HSE06 predicts that platinum at the silicon position (PtSi) in 3C-silicon carbide (in its lowest form at each charge) (remark: the spin is unsure; not checked against measurements) has a (+1/0) charge transition level above the VBM at -1.5% hydrostatic volume change of 1.232 eV, a (+1/0) charge transition level above the VBM at +1.5% hydrostatic volume change of 1.204 eV, an ε(+1/0) − E_VBM at -2% (001) biaxial strain, lowest-energy orientation of 1.227 eV, an ε(+1/0) − E_VBM at +2% (001) biaxial strain, lowest-energy orientation of 0.965 eV, an ε(+1/0) − E_VBM for the lowest-energy orientation under [110] uniaxial stress at -1% strain of 1.165 eV and an ε(+1/0) − E_VBM for the lowest-energy orientation under [110] uniaxial stress at +1% strain of 1.174 eV.
HSE06 gives the gallium-lanthanum pair (GaZr–LaZr) in m-zirconia (charge -1, spin 1/2, about C1 symmetry, nucleus: Zr with 7 O at 2.07 to 2.22 Å, 2.18 Å from the atom with the most spin) (remark: this charge is never the stable one) a ⁹¹Zr quadrupole coupling constant CQ of -19.9 MHz, an asymmetry parameter of the electric-field-gradient (EFG) tensor of 0.70, a Voronoi atomic spin population ρ of -0.006 electrons, an integrated s spin density inside the atomic PAW sphere of -0.001 electrons and a Nd↑ − Nd↓ in the atom's PAW sphere of -0.004 electrons.
r2SCAN predicts that the sodium-yttrium pair (NaCa–YCa) in fluorite calcium fluoride (charge 0, atom: Y with 8 F at 2.22 to 2.30 Å, part of the defect) has a ground-state Bader charge of Y of 2.40 e.
HSE06 on r²SCAN geometries predicts that an O atom (of a hydroxyl; neighbours In at 2.10 Å (which has 5 O), Zn at 2.26 Å (5 O), In at 2.28 Å (5 O); H at 0.990 Å; 0.99 Å from the defect) at an O vacancy holding two H (charge +2; as one H on metal and a hydroxyl; the missing O was bonded to 3 In and 1 Zn; nearest metals In at 2.2 Å, In at 2.4 Å, Zn at 2.5 Å, In at 3.1 Å and In at 3.2 Å) in amorphous 1:3:6 indium-gallium-zinc oxide (remark: such values missed their lab check; a learned potential made the glass) has a C_Q(¹⁷O) of -5.23 MHz and an EFG tensor asymmetry of 0.41.
RPBE//r²SCAN+rVV10 gives the ligand transfer F* + SOCl2 → Cl* + SOFCl, which hands Cl to a top Al atom (originally bonded to 6 F) on six-coordinate site of α-AlF₃(01-12) (1.92 nm² cell) (remark: not checked against measurements) an E_ads before reaction (negative = bound) of -0.41 eV, an overall reaction energy, separated reactants to separated products of 0.43 eV, a final-state energy before desorption, relative to the separated reactants of 0.35 eV and a product desorption energy of 0.08 eV.
r²SCAN+rVV10 predicts that a bilayer of H-MoSTe (Te-Mo-S from the bottom) on H-MoSTe (S-Mo-Te from the bottom) in AbA AbA stacking (sites lettered from the bottom, anions in capitals) (remark: not checked against measurements) has a relative energy with respect to AbA BcB stacking of 62.14 meV per unit cell and a d_int (distance between the layers' facing atomic planes) of 4.279 Å.
r²SCAN + harmonic transition-state theory gives C migration by the interstitial mechanism in Mo3Al (Pm-3n) (remark: not checked against measurements) a log₁₀ D (D in m²/s) at 100 °C of -15.3, a log₁₀ D (D in m²/s) at 400 °C of -11.6, a log₁₀ D (D in m²/s) at 800 °C of -9.8, an apparent activation energy of the diffusion coefficient at 400 °C of 0.63 eV and a log10 of the diffusion pre-exponential factor D0 (m²/s) at 400 °C of -6.8.
HSE06 ΔSCF on r²SCAN geometries predicts that an O atom (neighbours Ga at 1.95 Å (which has 4 O), In at 2.15 Å (5 O), In at 2.17 Å (6 O), Zn at 2.28 Å (4 O); 2.02 Å from the defect) at an O vacancy holding one H (charge -1; as H on metal; the missing O was bonded to 1 In and 2 Zn; nearest metals Zn at 1.8 Å, Zn at 2.0 Å, In at 2.1 Å, In at 3.3 Å and Ga at 3.4 Å) in amorphous 3:1:2 indium-gallium-zinc oxide (remark: not checked against measurements; a learned potential made the glass; it may ionize in a larger cell; metals trap two of the electrons, and in HSE06 such forms are almost never as stable as charge +1; without the cell's charged background, about 0.2 eV higher per unit of positive charge) has an O 1s chemical shift in binding energy, referenced to the average of all O sites in the defect-free film of -0.41 eV.
harmonic transition-state theory on optB88-vdW//rev-vdW-DF2 gives the reaction Mo(PhEt)2* → Mo(PhEt)* + PhEt* on Mo(110) precovered with 4.6 NH per nm² (1.75 nm² cell, PhEt: ethylbenzene) (remark: the same calculation in rev-vdW-DF2 missed its lab check on clean surfaces' barriers; the path may rise further; only an estimate, as no saddle converged; may be too fast, as any rise to the separated fragments isn't counted) a log10 of the rate constant of the forward reaction in s⁻¹ at 200 °C of 0.5, a log10 of the rate constant of the forward reaction in s⁻¹ at 300 °C of 2.6 and a log10 of the rate constant of the forward reaction in s⁻¹ at 400 °C of 4.0.
RPBE//rev-vdW-DF2 gives the reaction Al(C2H5)3F* + RuF4* → Al(C2H5)2F* + Ru(C2H5)F4* on Al/Ru-terminated RuAl(110) (remark: a bond is so stretched that an adsorbate may be little more than its pieces; the barrier may be far too high, as the path may not begin at the reactant's lowest pose; the path's real top is probably higher; only an estimate, as no saddle converged; further bonds break past the saddle) a barrier height from the separately adsorbed reactants of 2.01 eV.
rev-vdW-DF2 predicts that solid Mn(C10H27Si3)(C9H21Si2) (C10H27Si3 has SMILES C[Si](C)(C)[C-]([Si](C)(C)C)[Si](C)(C)C, C9H21Si2 has SMILES C[Si](C)(C)C=C[CH-][Si](C)(C)C) (molecular crystal, space group P-1, 2 formula units per primitive cell) (remark: this method missed its lab check on differences between like compounds; this functional's sublimation energies depend on the pseudopotentials) has a static-lattice sublimation energy of 140.5 kJ mol⁻¹, a heat of sublimation at 298 K of 137.4 kJ mol⁻¹, a crystal dissociation energy into unrelaxed monomers of 143.9 kJ mol⁻¹ and an energy of the gas-phase optimised molecule relative to the isolated molecule in its crystal conformation of -3.5 kJ mol⁻¹.
RPBE-D3(0) on r²SCAN+rVV10 geometries gives one Se atom on free-standing monolayer h-BN with a six-atom hole (one ring) whose 6 rim atoms each carry one H (remark: barely checked against measurements; a lower state that displaces an atom of the sheet isn't counted) an energy required to remove the atom from its most stable site to the free-atom state of 0.65 eV and a ΔE_trap at the deepest site (relative to a pristine-sheet adatom, negative if trapped) of -0.24 eV.
r²SCAN ΔSCF on HSE06 geometries gives an Al atom (bonded to 4 O at 1.74 to 1.85 Å; 3.3 Å from the defect's centre; 4.8 Å into the amorphous Al2O3 from the interface at the Ga face (0001) of Al0.25Ga0.75N) at interstitial H (charge +1; 4.9 Å into the amorphous Al2O3 from the interface at the N face (000-1) of Al0.25Ga0.75N) in a stack of Al₂O₃-on-Al₀.₂₅Ga₀.₇₅N heterostructure with (0001) substrate orientation (remark: atoms' shifts narrowly missed their lab check; one small model of the interface; the glass has partly ordered; the frozen core made Al's shifts 12% off in test molecules; includes this model's interface dipole) an EB(Al 2p) − ⟨EB⟩(Al 2p inside defect-free Al₀.₂₅Ga₀.₇₅N) of 1.98 eV.
rev-vdW-DF2 predicts that the band of the Si-N stretch of NH2 bonded to Si (one mode per cell) at the reacting site after the step NH3(g) → NH2* + H* (at the two atoms of one dimer (bare Si and bare Si)) on bare Si(001)-2×1 (2.4 nm² cell) (remark: the product may have lower forms) has an average length of the stretching bonds of 1.735 Å.
HSE06 on r²SCAN geometries gives an O atom (bonded to 2 Ga and 2 Zn; 2.88 Å from the defect) at interstitial H (charge -1; as a hydroxyl; nearest metals Ga at 2.2 Å, Ga at 2.2 Å, Zn at 2.4 Å, Ga at 2.9 Å and Ga at 3.1 Å) in amorphous gallium zinc oxide with an atomic Ga:Zn ratio of 2:1 (remark: such values missed their lab check; a learned potential made the glass; metals trap two of the electrons) a C_Q(¹⁷O) of 2.54 MHz.
rev-vdW-DF2 gives the surface reaction HfNI_ads → HfI_ads + N_ads on HfN(100) terminated by both Hf and N atoms a length of the breaking Hf-N bond in the transition state of 3.93 Å, a transition-state imaginary-mode wavenumber with immobile slab atoms, sign dropped of 10 cm^-1, a net Bader charge on the adsorbate in the activated complex of -1.20 e and a ZPE correction to the forward barrier of -0.01 eV.
r²SCAN+rVV10 gives the reaction Sn (adatom) + Ga (top layer) → Sn (top layer) + Ga (adatom) (incorporation of an adatom) on clean (110)-oriented GaSb surface (1.58 nm² cell) (remark: not checked against measurements) an E_inc (negative = favorable) of -0.10 eV.
DD-PBE0 on HSE06 geometries gives the lithium-zirconium pair (LiGa–ZrGa) in beta-gallium oxide (charge +1, spin 1, on the Ga site with 4 O at a mean 1.84 Å and the Ga site with 6 O at a mean 2.00 Å, about C1 symmetry, nucleus: Ga with 4 O at 1.81 to 1.89 Å, 3.54 Å from the atom with the most spin) (remark: the sign means little, as η is near 1) an e²qQ/h for ⁶⁹Ga of -23.7 MHz.
r2SCAN gives Al_C at the 30° Shockley partial in carbon (C) (Fd-3m) (Burgers vector 1/6⟨112⟩, line along ⟨110⟩, glide plane (111), core structure: glide set, with its core atoms paired along the line, one defect per 10.1 Å of line) (remark: not checked against measurements) an ε(+1/0) − E_VBM,bulk at the core of 0.18 eV, an ε(0/-1) − E_VBM,bulk at the core of 0.93 eV and a (0/-1) transition level above the bulk valence band maximum for the defect in bulk material of 0.64 eV.
r2SCAN gives an extra Co atom in amorphous SiO2 with one OH group to six Si (charge -1, mean over cells' lowest sites) (remark: the glass is a bond-switching model) a Bader charge on the Co atom of 0.85 e and a N↑ − N↓ of 2 μB.
r2SCAN gives an In atom (with a share of the trapped electrons; neighbours O at 2.16, 2.17, 2.22, 2.26 and 2.30 Å; nearest metal In at 3.03 Å; 1.9 Å from the defect) at an O vacancy with one H 2.4 Å away (charge -1; as H on metal; the missing O was bonded to 3 In and 1 Ga; the metals nearest to the vacant site are Ga at 1.4 Å, In at 1.9 Å, In at 2.1 Å, In at 2.5 Å and Ga at 3.4 Å) in InGaZnO₄ (amorphous) (remark: such values missed their lab check, which had only other elements; a learned potential made the glass; it may ionize in a larger cell; metals trap two of the electrons, and in HSE06 such forms are almost never as stable as charge +1; the sign means little, as η is near 1) a ¹¹⁵In NQCC (C_Q) of -79 MHz and an EFG tensor asymmetry of 0.95.
HSE06 predicts that interstitial O near the interface of SiO2 on Si(111) (2.9 Å into the amorphous SiO2 from interface 1, bonded to 1 O + 1 Si at charge 0, bonded to 2 Si at charge -2) (remark: one site in one model; a metastable level; this method missed its lab check) has a defect level (0/-1) above EV of silicon of 0.60 eV, an E_CBM(Si) − ε(0/-1) of 0.52 eV, a thermodynamic transition level ε(0/-1) relative to the valence band maximum of amorphous SiO₂ of 4.14 eV and a thermodynamic transition level (0/-1), energy below the conduction band minimum of amorphous SiO₂ of 3.34 eV.
r²SCAN with HSE06 band edges predicts that germanium at the selenium position (GeSe) in MgZn₃Se₄ (P-43m) (an ordered alloy) (remark: such peaks were too low in GaN) has a PL peak position for radiative hole capture by the -1 charge state of 1.11 eV.
ωB97M-V//r²SCAN+rVV10 gives the reaction Hf(acac)* + F* + Hacac(g) → Hf(acac)2* + HF(g) at a top Hf atom (originally bonded to 6 F; already out on the surface, 6.3 Å from its lattice site) on fluorinated monoclinic HfO2(-111), with 18.3 F per nm² (in a rebuilt form of the surface, 1.31 nm² cell) (remark: not checked against measurements; the surface has many rebuilt forms, and lower ones may exist; the surface is metastable, as it has a lower form) a reaction energy of ligand uptake of -0.89 eV.
ωB97M-V//ωB97X-D3(BJ) predicts that gaseous GeCl2(CO) (name: carbonyldichlorogermanium) (remark: not checked against measurements) has an adiabatic EA with the anion optimized to a complex of weakly interacting fragments of 1.41 eV and an anion VDE (anion is a weakly bound complex of fragments) of 1.70 eV.
r²SCAN-D4//rev-vdW-DF2 predicts that solid Yb(C11H24N3)(C5H5)2 (C11H24N3 has SMILES CC(C)[N-]C(=NC(C)(C)C)NC(C)C) (molecular crystal, space group Pbca, 8 formula units per primitive cell) (remark: the same calculation in rev-vdW-DF2 missed its lab check on differences between like compounds) has a static-lattice sublimation energy of 120.9 kJ mol⁻¹, an enthalpy of sublimation at 298 K, estimated as the static sublimation energy minus 2RT of 115.9 kJ mol⁻¹ and a van der Waals (D4) contribution to the static-lattice sublimation energy of 80.1 kJ mol⁻¹.
HSE06 gives interstitial H near the SiO₂ interfaces with the +c and −c polar faces of 4H-SiC (interface model 3) (4.7 Å into the 4H-SiC from interface 2, the C face, (000-1), of 4H-SiC against SiO2, bonded to 1 C at charge +1, bonded to 3 Si at charge -1) (remark: one site in one model; this method missed its lab check) an effective electron correlation energy, U_eff, of the defect in charge state 0 of -1.06 eV.
r²SCAN ΔSCF on r²SCAN+rVV10 geometries gives a surface O atom (bonded to 2 Ti, and to Si of the adsorbate; 0.2 Å above the adsorbate-free surface's top heavy atom) beside reacted SiH2I2 (split into H2ISi (on O and Ti) and I (on Ti)) on bare anatase-phase TiO₂ (101) substrate (coverage 0.86 per nm²) (remark: its lab check passed, but had no case like this; other products may be lower) an O 1s BE (vs. E_vac of the adsorbate-free surface, one-point calibration to experiment) of 536.64 eV, a ΔEB(O 1s) relative to the substrate line of 1.06 eV, an initial-state contribution to the substrate-referenced oxygen 1s binding-energy shift of 0.27 eV and an O 1s core-level shift from the substrate line (final-state part only) of 0.79 eV.
optB88-vdW//rev-vdW-DF2 gives *Ta(NH₃)F₅ → *Ta(NH₂)(HF)F₄ on ε-TaN(10-11) (N-terminated) (remark: this method puts whole depositions too far uphill) a ΔEr (each adsorbed species calculated separately) of 0.99 eV.
r2SCAN gives an added Ni atom in a-TiSi₂O₆ (mean over cells' lowest sites) (remark: not checked against measurements; a learned potential made the glass; charge or spin leaves the guest in some cells; an electronic state is unsure; inside a band) a charge-state transition level (3+/2+) referenced to the VBM of -0.56 eV.
r2SCAN gives Ga-site Ge with added H close to the a-HfO₂/a-InGaZnO₄ interface (2.9 Å into the amorphous InGaZnO4 from interface 1) (remark: one site in one model; includes a wider rearrangement of the stack; not checked against measurements) a dissociation energy for release of a free H atom, defect charge q = +1 in both initial and final states of 2.05 eV.
ωB97M-V/SMD//B3LYP-D4 gives the third transition state in the aqueous cleavage of the Ge-H bond of GeH3-H by OH⁻ with N(CH3)4⁺ (3 further explicit waters, etchant at 1 mol/L, its parts already together, associative path; at this point: H transfer) (remark: a structure keeps a stray imaginary mode) a q_IAO(central Ge) of 0.78 e and an IAO charge on the leaving H of -0.46 e.